Calculated properties

Q: What does r2SCAN + SOC give for holes in Cs3(B12H12)Br (R-3m)?
A: The S at carrier concentration 1e+18 cm⁻³ and T = 600 K is 764 uV/K, the S at carrier concentration 1e+19 cm⁻³ and T = 600 K is 565 uV/K, the S at carrier concentration 1e+20 cm⁻³ and T = 600 K is 367 uV/K and the S at carrier concentration 1e+21 cm⁻³ and T = 600 K is 166 uV/K.

Task: estimate the r2SCAN+U+rVV10 result for indium chromium fluoride (In2Cr3F8) (#2).
Answer: average In vibrational frequency ωav 77 cm⁻¹, average Cr vibrational frequency ωav 243 cm⁻¹ and average F vibrational frequency ωav 270 cm⁻¹

Q: What does HSE06 + SOC give for p-type carriers in thenardite-type Ag2SO4?
A: The S at carrier concentration 1e+18 cm⁻³ and T = 600 K is 766 uV/K, the S at carrier concentration 1e+19 cm⁻³ and T = 600 K is 568 uV/K, the S at carrier concentration 1e+20 cm⁻³ and T = 600 K is 370 uV/K and the S at carrier concentration 1e+21 cm⁻³ and T = 600 K is 178 uV/K.

Q: What does r2SCAN+U give for Pu2O2S (#164) (remark: without LO-TO splitting)?
A: The top zone-centre optical mode is 414 cm⁻¹.

Q: What does r2SCAN give for Cu2YLaO2Te2 (#99)?
A: The calculated minimum direct band gap with spin-orbit coupling is 1.47 eV.

Task: estimate the r2SCAN+rVV10 result for platinum chromium selenide (Pt2CrSe6) (#12) (at 600 K).
Answer: frequency at 50% cumulative lattice thermal conductivity for 100 nm grains 57 cm⁻¹ and frequency at 90% cumulative lattice thermal conductivity for 100 nm grains 101 cm⁻¹

Task: estimate the r2SCAN + SOC result for conduction electrons in aluminum telluride (Al2Te5) (#87).
Answer: S at carrier concentration 1e+18 cm⁻³ and T = 300 K -424 uV/K, S at carrier concentration 1e+19 cm⁻³ and T = 300 K -240 uV/K, S at carrier concentration 1e+20 cm⁻³ and T = 300 K -123 uV/K and S at carrier concentration 1e+21 cm⁻³ and T = 300 K -64 uV/K

Q: What does r2SCAN+rVV10 and r2SCAN give for Ag2CdSiTe3S (Cm)?
A: The maximum thickness-shear electromechanical coupling coefficient k² is 1.7 %, the maximum e31,f is 0.24 C m⁻² and the highest figure of merit for piezoelectric energy harvesting is 0.6 GPa.